We ran LDA on Ag2CuSn [P21/m, no. 11] (+4.5% biaxial strain in the (100) plane, other dimensions held) and found that its density of states at the Fermi level is 0.276 states/eV per atom, its strain energy is 45.34 meV per atom and its direction-averaged in-plane stress σip (positive for tension) is 8.871 GPa.
When CoAl [P-6m2, no. 187] is calculated with PBEsol, the volume per atom is 11.9 A^3/atom.
When CoNi7Al8 [Pmmm, no. 47] (+1% biaxial strain in the (001) plane) is calculated with LAK, the net magnetic moment μ is 0.09 μB/atom.
We ran TPSS on AlTaTe4 [P-6m2, no. 187] and found that its density of electronic states g(E) within roughly 0.4 eV on either side of the Fermi level is 0.637 states/eV per atom.
When ZrSi5N8 [Pm, no. 6] (on the lattice of GeSi5N8) is calculated with GFN1-xTB (tight binding), the hole effective mass (harmonic mean over directions) is 2.234 m_e.
We ran revPBE+D3(BJ) on SrGa2As2 [P21/c, no. 14] (-3% biaxial strain in the (001) plane, other dimensions held) and found that its electron band mass is 0.30 m_e.
We ran PW91 on AlN (+1% biaxial strain in the (10-10) plane, other dimensions held) and found that its electron band mass is 0.29 m_e.
We ran PBEsol on Sr2PtO2S2 [Imm2, no. 44] (+0.5% uniaxial strain along [001]) (remark: doubtful) and found that its density of electronic states g(E) within roughly 0.2 eV on either side of the Fermi level is 0.152 states/eV per atom.
We ran r2SCAN on Nb2CSi [Pmmn] (at 12 GPa) and found that its cell parameter a is 3.072 Å, its lattice constant b is 4.710 Å, its c-axis length is 7.439 Å, its ρ is 6.971 g/cm3, its nearest-neighbor distance averaged over all atoms is 2.217 Å and its shortest bond length from C to its first coordination sphere is 2.098 Å.
When a 2D slab of ZrTe2 (on the lattice of TiTe2) is calculated with r2SCAN, the density of electronic states g(E) within roughly 0.2 eV on either side of the Fermi level is 0.331 states/eV per atom.
When NaAsTe2 [P4/mbm] is calculated with PET-MAD-S 1.6 (machine-learned potential), the lowest zone-center optical phonon frequency (negative if imaginary) is -137.8 1/cm.
When SnSi2O6 [C2, no. 5] (+1% uniaxial strain along [001]) is calculated with rev-vdW-DF2, the electron band mass is 0.55 m_e.